DFT results

Q: What does r2SCAN+rVV10 give for monoclinic LaYBr<sub>6</sub> (C2/m)?
A: The hole density of states mass is 4.8 m_e, the effective density of valence states at 300 K is 2.6e+20 per cm³ and the distance to the next valence band is 0.00 eV.

Task: estimate the r2SCAN+rVV10 result for monoclinic GaUCl<sub>6</sub> (C2/m).
Answer: hole density of states mass 4.9 m_e, effective density of valence states at 300 K 2.7e+20 per cm³ and distance to the next valence band of its spin 0.00 eV